When the reaction SiH2* → SiH* + H* (decomposition of an adsorbed fragment; the group's H moves to a surface Si atom that is bonded to its site) bridging neighbouring atoms of two dimers in one row (Si and Si) on otherwise clean Si(001)-2x1 strained in plane by −3.0% (slab model with a 2.22 nm² lateral cell) is calculated with r²SCAN+rVV10, the ZPE correction to the barrier is -0.08 eV.

When interstitial hydrogen in low-density amorphous InGaZnO₄ (5.24 g/cm³) (168-atom cell, configuration 4, Fermi energy at the conduction band edge, ½H₂ reference) is calculated with HSE06 (relaxed in HSE06) (remark: a learned potential made the glass; not checked against measurements), the formation energy of the most favorable site in the +1 charge state is -0.94 eV, the minimum E_form over sites (q = -1, non-hydride structures omitted at q = -1) is 0.38 eV and the lowest formation energy over all sites for a hydroxyl next to two trapped electrons at charge -1 is -0.44 eV.

We ran harmonic transition-state theory on r²SCAN+rVV10//rev-vdW-DF2 on the reaction Ru(EtCp)2* → Ru(cyclo[C(CHCH3)CHCHCHCH])(EtCp)* + H* on Ru(0001) precovered with 3.8 NH per nm² (slab area 1.59 × 10⁻¹⁴ cm² per cell) (remark: the same calculation in rev-vdW-DF2 missed its lab check on clean surfaces' barriers; may be too fast, as any rise to the separated fragments isn't counted) and found that its log₁₀ of the forward rate constant kf (s⁻¹) at 200 °C is 7.5, its log₁₀ of the forward rate constant kf (s⁻¹) at 300 °C is 8.5 and its log₁₀ of the forward rate constant kf (s⁻¹) at 400 °C is 9.1.

We ran PBE0-D3(BJ) on gaseous Ti(OMe)4(NH2Me) and found that its minimum Ti-O distance from the central atom to a ligand is 1.784 Å, its largest Ti-O separation between central Ti and a ligand O is 1.835 Å, its Ti-N internuclear separation (center-ligand) is 2.287 Å, its IAO partial charge of the central Ti atom is 1.52 e and its q(Ti) of the central atom from Bader analysis is 2.34 e.

When SiMe3(NMe2) adsorbed on amorphous SiO2 with 2.1 OSiMe3 and 2.1 OH per nm² (molecular adsorption, coverage 0.69 nm⁻²) is calculated with r²SCAN+rVV10 (remark: one small patch, and a learned potential made the glass; the surface is metastable, as it has a lower form), the adsorption-induced deformation energy of the surface is 0.48 eV, the ΔE_def of the adsorbate is 0.10 eV, the adsorbate-slab interaction energy, excluding deformation energies is -1.18 eV and the non-local dispersion part of the adsorption energy is -0.53 eV.

We ran r²SCAN ΔSCF on the complex formed by Cl substituting for O and Ge substituting for Zr in monoclinic zirconia (charge +1, on the O site with 3 Zr at 2.05 to 2.16 Å, atom: O with 1 Ge at 1.83 Å and 3 Zr at 2.13 to 2.30 Å, 1.8 Å from the defect) (remark: such values missed their lab check) and found that its oxygen 1s core-electron binding energy minus its value at the same site in the defect-free lattice is 0.95 eV, its O 1s XPS chemical shift vs. the mean of all oxygen sites in the defect-free crystal is 1.18 eV, its O 1s initial-state CLS vs. the equivalent site in defect-free bulk is 0.72 eV and its screening contribution to the O 1s binding-energy shift with respect to the corresponding site in the pristine crystal is 0.23 eV.

We ran r²SCAN+rVV10 on tetrakis(ethylmethylamido)hafnium adsorbed on a full inhibitor layer of butanal (bound by butanal → C4H7O* + ½ H2; 4.0 per nm²) on clean (110) facet of W (1.48 nm² of surface per supercell) and found that its shortest intermolecular H···H contact (molecule to inhibitor) is 2.06 Å, its precursor Hf height above the top non-hydrogen atom of the undisturbed layer is 2.9 Å and its net Bader charge on the adsorbed molecule is 0.02 e.

We ran r²SCAN+rVV10//rev-vdW-DF2 on Ir–acac bond cleavage in Ir(acac)2 adsorbed on Ir(111) yielding surface-bound Ir(acac) and acac fragments (acac: acetylacetonate) (remark: this method puts whole depositions too far uphill) and found that its reaction energy for separately adsorbed reactants and products is -0.15 eV.

When the reaction N-H* + HfCpCl3 → N-Hf(C5H5)Cl2* + HCl (HfCpCl3 = trichloro(cyclopentadienyl)hafnium) on non-crystalline Si₃N₄ with 4.3 surface NH₂ and 4.3 surface NH per square nanometer (10 Pa gas pressure, 1.16 nm² cell) is calculated with transition-state theory on rev-vdW-DF2//r²SCAN+rVV10 (remark: this method missed its lab check on sticking probabilities; its edge-sharing tetrahedra may be unusually reactive; one patch of a glass that a learned potential made; the adsorbed by-product has given its proton to another atom; the slab has a lower form), the decadic logarithm of the reverse reaction rate constant, k in s⁻¹, at 250 °C is 11.4.

When the reaction Ti(Cp)* → Ti* + (Cp)* on Al-terminated Al3Ti(110) is calculated with rev-vdW-DF2 (remark: this method puts whole depositions too far uphill), the reaction energy for separately adsorbed reactants and products is 2.01 eV.

We ran r²SCAN+rVV10 on the etch step *Al + *OH + HF(g) → *Al-F + H2O(g) (HF turning OH into H2O; once the site has reacted with 1 HF) on clean (0001) facet of α-Al₂O₃ (periodic surface cell, 1.37 nm² in area) (remark: not checked against measurements; a better way to the gas may need less; a surface atom is also pulled from its site) and found that its desorption energy of the volatile product is 1.39 eV.

When an O vacancy in a stack of monoclinic HfO2(010) between TiN(001) electrodes with 3.7 more O per nm² (9.2 Å from the electrode's outer plane at interface 2, in the monoclinic HfO2, at a site bonded to 3 Hf, 9.4×10¹³ per cm²) is calculated with HSE06 (remark: one site in one model; includes a wider rearrangement of the stack; a lone defect's would differ; not checked against measurements), the E_f(EF,electrode) relative to molecular O₂ is 6.16 eV, the gettering energy of this site's O into the electrode on an inner N site, the N moving towards the interface or into it (negative if exothermic) is 7.18 eV, the oxygen scavenging energy of this site, with the O filling an existing N vacancy of the electrode (negative = favorable) is 2.36 eV and the ΔE_seg of O from this site to the nearer interface (negative = favourable) is 3.92 eV.

We ran optB88-vdW//r²SCAN+rVV10 on the reaction HfCl4 → HfCl4* (between the inhibitors) at a full inhibitor layer of aniline (bound by aniline + OH* → C6H6N* + H2O; 3.6 per nm²) on native oxide of Co metal (wurtzite CoO(0001) model, 5.7 bridging OH groups per nm²) (1.40 nm² of surface per supercell) (remark: not checked against measurements; this method nearly closes the oxide's gap) and found that its reaction energy from the separated reactants to the adsorbed products is -2.28 eV.

We ran harmonic transition-state theory on optB88-vdW//rev-vdW-DF2 on H₂O* + O* → 2 OH* on the Pt(111) surface (remark: the same calculation in rev-vdW-DF2 missed its lab check on barriers) and found that its log10 of the forward rate constant in s⁻¹ at 200 °C, per site at unit coverages is 5.0, its log10 of the forward rate constant in s⁻¹ at 300 °C, per site at unit coverages is 6.2 and its log10 of the forward rate constant in s⁻¹ at 400 °C, per site at unit coverages is 7.1.

We ran r²SCAN on r²SCAN+rVV10 geometries on a Sn atom (bonded to Ni of the surface) of intact adsorbed SnCl4 on bare NiAl(110) (coverage 1.08 per nm²) (remark: partly dissociated, with a bond stretched by over 18%; at best metastable, as a reacted form is lower) and found that its ground-state Bader charge of Sn is 0.98 e, its Sn Bader charge (core-hole state, incl. hole charge) is 0.94 e and its ΔN_Bader of the adsorbate (core-hole state minus ground state, overestimates charge transfer) is 0.93.

We ran CCSD(T)//PBE0-D3(BJ) on the gas-phase reaction Al(CH3CH(CH2)CH3)2(CH2CHCH2) → Al(CH3CH(CH2)CH3)(CH2CHCH2)(CH3) + CH3CHCH2 (remark: the same calculation in ωB97M-V missed its lab check on main-group barriers; a bond opens before this saddle, over an unknown barrier) and found that its activation enthalpy ΔH‡ at 298 K, one step is 149.0 kJ/mol.

We ran r²SCAN+rVV10 on (Zn, O)-codoped zb-Al₀.₇₅Sc₀.₂₅N (Zn on 4.17% of cation sites, O on 4.17% of anion sites) (fully relaxed, single Al₃₄Sc₁₂Zn₂N₄₆O₂ SQS) (remark: not checked against measurements) and found that its lattice parameter a is 4.496 Å.

We ran LAK on r²SCAN geometries on an O atom (bonded to 2 In and 1 Zn; to 2 In and 2 Zn without the defect; 2.98 Å from the defect) at an O vacancy (charge 0; the missing O was bonded to 1 In and 3 Zn; nearest metals Zn at 1.5 Å, Zn at 1.7 Å, Zn at 1.8 Å, In at 2.3 Å and Zn at 3.3 Å) in amorphous In-Ga-Zn-O (In:Ga:Zn = 1:1:4) (remark: such values missed their lab check; a learned potential made the glass) and found that its C_Q(¹⁷O) is -2.74 MHz.

We ran ωB97M-V/SMD//B3LYP-D4 on the hydrolysis of the Si-Si bond in SiH(SiH₃)(OH)-SiH₃ (a cluster model of silicon) in aqueous solution (extra explicit H2O: 3, medium: pure water, mechanism: associative) (remark: this method missed its lab check; the change with temperature is unreliable) and found that its Gibbs free energy of activation ΔG‡ at 80 °C for the greatest climb from the reactants or any previously reached minimum is 109.0 kJ/mol, its log10 of the reaction rate per bond in 1/s from the Eyring equation for pure water at 80 °C is -3.3, its Gibbs free energy of activation ΔG‡ at 160 °C for the greatest climb from the reactants or any previously reached minimum is 122.4 kJ/mol and its log10 of the reaction rate per bond in 1/s from the Eyring equation for pure water at 160 °C is -1.8.

We ran B2GP-PLYP-D3(BJ)//ωB97X-D3(BJ) on I⁻ formation from gaseous SnBr₃I by electron-induced ion-pair dissociation, leaving SnBr₃⁺ (remark: not checked against measurements) and found that its reaction threshold energy from thermochemistry at 0 K is 7.69 eV.

When the band of the O-H stretch of OH bonded to Hf (one mode per cell) at the reacting site after the step Mo(CO)6 → Mo(CO)5* + CO on HfO₂(-111) (monoclinic, hydroxylated, terminal OH 2.3/nm², bridging OH 2.3/nm²) (computational cell 1.3 nm² in area) is calculated with PBEsol (remark: not checked against measurements; the product may have lower forms), the IIR per cell (E ⊥ surface) is 7.6 km/mol.

When the (201) surface of PtSi in Pnma (outer planes as cut: Si/Pt/Pt/Si at depths of 0.0/0.1/1.1/1.2 Å, axes: 5.7 × 3.6 × 6.0 Å) is calculated with RPBE//rev-vdW-DF2 (remark: not checked against measurements), the work function is 5.00 eV. In the lab, PtSi (Pnma) shows a work function of 5.4 eV (approximate mid-value of reported values).

When an N atom (bonded to 2 C, and to Al of the surface) of intact adsorbed pyridine on bare (10-10) face of AlN (adsorbed at a surface density of 1.08 × 10¹⁴ per cm²) is calculated with r²SCAN on r²SCAN+rVV10 geometries, the ground-state Bader charge of N is -1.49 e.

When the reaction Si-N + H2 → Si-H + H-N of one molecule with one Si-N bond in amorphous Si₄₄N₆₂H₂₆ (a model of SiN:H at 20 at.% H concentration) (for one representative 1.71 Å Si–N bond, attacked Si coordinated by 4 N, leaving N by 3 Si, at 111° and 131° to the breaking bond) is calculated with r²SCAN on r²SCAN+rVV10 geometries (remark: barely checked against measurements; the glass is a bond-switching model; other bonds change too; probably about 0.2 eV too low, to judge by coupled cluster on molecules; the highest of 2 saddles; the attacked bond doesn't fully break), the reaction barrier measured from the free molecule and the empty glass is 2.55 eV and the transition-state energy above the molecule's lowest state beside the bond is 2.04 eV.